DFT results

| Crystal | Space group | Theory | Formation energy [eV/atom] | measured |
|---|---|---|---|---|
| tetragonal PdPb7Bi2 | I4/m, tetragonal | r2SCAN meta-GGA | -0.1 | - |
| rhombohedral Y2GeCl2 | R-3m, rhombohedral | r²SCAN+rVV10 | -2.0 | - |
| K2Tl2V2O7 | C2/m | r²SCAN+U | -2.1 | - |
| KMgPO4 | P21/c | r2SCAN meta-GGA | -2.7 | - |
| cubic PmPt6Bi | Fm-3m, cubic | r2SCAN meta-GGA | -0.4 | - |
| monoclinic lithium metavanadate | C2/c, monoclinic | r²SCAN+U | -2.4 | - |
| triclinic Ni2F5 | P-1, triclinic | r²SCAN+U | -2.0 | - |
| monoclinic manganese chloride (MnCl2) | Cm, monoclinic | DFT (PBE) | -1.1 | MnCl2 (R-3m): formation enthalpy -112 kcal/mol (298 K) |
| NaFeO2 | I-42d | HSE06 hybrid DFT | -1.8 | Na2Fe2O4 (phase not stated): formation enthalpy -1330.5 kJ/mol, or -1.7237 eV/atom (298 K) |
| cubic LiPd | Fd-3m, cubic | DFT (PBE) | -0.3 | - |
| BiTh2ON | Cmme | r²SCAN+rVV10 | -2.4 | - |
| SmIr2P2 | C2 | r2SCAN meta-GGA | -1.1 | - |